Computed values

| formula | case | method | remark | result |
|---|---|---|---|---|
| m-HfO2 (111) slab in vacuum (P21/c, 5 cation layers) | 2 H2O adsorbed on each surface per 49 Å² cell | r2SCAN+rVV10 | not checked against measurements; sensitive to the arrangement of H; the k-mesh can miss a band edge | mean ionization potential (IP) of the top and bottom surfaces 6.83 eV; EA (average of both surfaces) 2.13 eV; calculated energy gap (counting any surface states) 4.70 eV |
| m-ZrO2 (-111) slab in vacuum (P21/c, 5 cation layers) | O-to-N exchange at 3:2, 1× per face per 44 Å² cell | one-shot HSE06 on r2SCAN+rVV10 orbitals and geometries | this method missed its lab check; the k-mesh can miss a band edge | ionisation potential from the bulk valence band maximum averaged over the two faces 7.00 eV |
| unsupported (111) nanosheet comprising 5 cationic layers of orthorhombic Pbcn-Hf0.5Zr0.5O2 | hkl relative to a 4.9 Å × 5.7 Å × 5.2 Å cell, alternating Hf and Zr cation planes, unpassivated | r2SCAN+rVV10 | not checked against measurements; it may have no barrier to the lower form; only metastable; the k-mesh can miss a band edge | IP (surface with the higher vacuum level) 7.03 eV; ionization potential (IP) at the face with the lower vacuum level 6.88 eV; E_vac − E_CBM at the surface with the higher vacuum level 2.78 eV; electron affinity relative to the lower of the film's two vacuum levels 2.62 eV; calculated energy gap (counting any surface states) 4.25 eV |
| self-supporting (101)-cut sheet of tetragonal anatase (I41/amd) TiO2 made up of 4 layers of cations | 2×1 in-plane cell, uptake of 2 HCl per face per 39 Å² | one-shot HSE06 on r2SCAN+rVV10 orbitals and geometries | this method missed its lab check; sensitive to the arrangement of H; the k-mesh can miss a band edge | ionisation potential from the bulk valence band maximum averaged over the two faces 9.15 eV |
| unsupported (0001) nanosheet of 3 cation layers taken from the wurtzite polymorph of ZnO (P6_3mc) | bare, faces named by its polarization as cut | r2SCAN+rVV10 | not checked against measurements; the film left that phase as it relaxed, and what it became depends on the search; the k-mesh can miss a band edge | ionization energy at the positive polar face 5.28 eV; IP on the negative side of the polarization 5.29 eV; electron affinity of the positive polar surface 3.57 eV; E_vac − E_CBM at the negative polar face 3.58 eV; calculated energy gap (counting any surface states) 1.71 eV |
| a free-standing (100) film of 6 cation layers cut from θ (C2/m) Al2O3 | indexed on a 11.8 × 2.9 × 5.6 Å cell, 2×1 cell, with 1 H2O taken up on each face per 33 Å² cell | r2SCAN+rVV10 | the same calculation in HSE06 missed its lab check; sensitive to the arrangement of H; the k-mesh can miss a band edge | ionisation potential from the bulk valence band maximum averaged over the two faces 5.76 eV |